Simulation summary

Within LAK on r2SCAN geometries, heavily phosphorus-doped Si3Ge (P-4m2, doping concentration 3.8 × 10²⁰ cm⁻³, 1.04% of the Si sublattice) (ordered alloy, neutral dopant array, 4 Si nearest neighbours, unrelaxed cell (undoped r2SCAN lattice), site symmetry -42m, SOC off) (remark: not checked against measurements; another form is close in energy, and other methods may prefer it; the sampled k-points may miss some valleys) is found to have a penetration of the Fermi level into the conduction band of the impurity-free host with as many electrons in a uniform positive background of 0.266 eV.
Within LAK on r2SCAN geometries, 7.6×10²⁰ cm⁻³ Se-doped SiC (polytype 3C, F-43m, C-site dopant fraction 1.56%) (periodic dopants in the neutral charge state, lattice vectors of the r2SCAN-relaxed undoped host, spin-orbit effects omitted) (remark: not checked against measurements; the Fermi level is uncertain) is found to have a Fermi energy EF above the conduction-band minimum (CBM) of 0.486 eV.
Br-substituted ZnSe (F-43m, 1.56% Br occupancy on the Se site, 3.4×10²⁰ cm⁻³) (periodic dopants in the neutral charge state, lattice vectors of the r2SCAN-relaxed undoped host, spin-orbit effects omitted) was studied in r2SCAN (remark: not checked against measurements), where its εF − εc for rigid undoped-host bands at matched electron concentration equals 0.876 eV and its g(EF) of the undoped host in the rigid-band model at equal electron concentration equals 8.8e+20 per eV per cm³.
β-phase Ga2O3 (C2/m) doped on Ga sites to Ti/(Ti + Ga) = 1.67 at.% (6.3×10²⁰ Ti atoms/cm³) (r2SCAN cell dimensions of the dopant-free crystal, periodic neutral dopants on 6-coordinate sites with O ligands, spin-orbit effects excluded) was studied in LAK on r2SCAN geometries (remark: not checked against measurements; dopant states pin the Fermi level, so the carrier count is an estimate), where its Fermi energy EF above the conduction-band minimum (CBM) equals 0.161 eV.
Within r2SCAN, InSb (F-43m) with Se on 3.12% of the Sb sites (4.5×10²⁰ cm⁻³) (periodic array of neutral dopants, at the undoped r2SCAN+rVV10 lattice, no spin-orbit coupling) (remark: not checked against measurements; the Fermi level is uncertain; the doped cell's gap is inverted; the sampled k-points may miss some valleys) is found to have a Fermi energy EF above the conduction-band minimum (CBM) of 1.032 eV.
Zn2SnO4 (P4122) with Zr on 3.12% of the Zn sites (7.7×10²⁰ cm⁻³) (periodic array of neutral dopants, site beside 6 O, at the undoped r2SCAN lattice, site symmetry 2, no spin-orbit coupling) was studied in TASK on r2SCAN geometries (remark: not checked against measurements; another form is close in energy, and other methods may prefer it), where its Fermi energy EF above the conduction-band minimum (CBM) equals 1.271 eV.
Within LAK on r2SCAN geometries, ZnO:Ce (P6_3mc, N_Ce = 8.8×10²⁰ cm⁻³, substitutional on 2.08% of the Zn sublattice) (neutral-dopant supercell, cell held at the pristine r2SCAN lattice, mirror-only site symmetry, spin-orbit coupling omitted) (remark: not checked against measurements; another form is close in energy, and other methods may prefer it; the relaxation didn't fully converge) is found to have an εF − εc for rigid undoped-host bands at matched electron concentration of 1.024 eV and a g(EF) of the undoped host in the rigid-band model at equal electron concentration of 1.7e+21 per eV per cm³.
Within r2SCAN, GaAlAs2:Si (P-4m2, 12.5% of Al sites, [Si] = 1.4×10²¹ cm⁻³) (ordered alloy, periodically repeated neutral dopants, lattice constants fixed at the undoped r2SCAN values, no SOC) (remark: not checked against measurements; the sampled k-points may miss some valleys) is found to have a penetration of the Fermi level into the conduction band of the impurity-free host with as many electrons in a uniform positive background of 0.548 eV.